Simulation summary

formula	space group	case	functional	theoretical Eg^dir [eV]	experiment
ScAsSe	Pnma	(001) face, 18.1 Å slab	r2SCAN+D3(BJ)-ATM	0.765	-
Ag₂HgSiSe₃Te	Cm	(010) face, 16.7 Å slab	HSE06 hybrid DFT	1.468	-
Li₂CaAg₂As₂	R-3m	(10-11) face, 11.2 Å slab	HISS	0.872	-
HfSnPtSe6	Cm	sheet, 1 layer	DFT-LDA	1.082	-
TiRhAs	F-43m	(110) face, 4.1 Å slab	r2SCAN meta-GGA	0.644	-
In2S3	Cm	-	mTASK	2.742	In2S3 (β, I41/amd): smallest direct gap = 2.03 eV (300 K, optical)
Cd₃Zn₂S₂Te₃	R3m	(11-20) face, 4.3 Å slab	GAM	2.210	-
Pb₄SnSTe₄	Cm	(010) face, 6.9 Å slab	r2SCAN meta-GGA	0.460	-
BaHfWN₄	P2₁/m	-	HSE12	3.351	-
MgCdO2	Pmmn	-	HISS	4.217	-
BaN₃Cl	P2₁/m	(010) face, 4.4 Å slab	HSE06 hybrid DFT	5.674	-
BaBiS₂F	P4/nmm	(100) face, 6.3 Å slab	r2SCAN meta-GGA	0.626	-